First-principles data

When orthorhombic ScB6N7 [Fmm2, #42] is calculated with r2SCAN+D3(BJ), the hole effective mass (harmonic mean over directions) is 1.046 m_0.

When tetragonal TaTe4 [P4/mcc, #124] (-1.2% biaxial strain parallel to (001)) is calculated with GGA-PBEsol, the ΔE vs. the undeformed cell is 3.275 meV/atom and the average of the two in-plane principal stresses (tension taken as positive) is -1.181 GPa.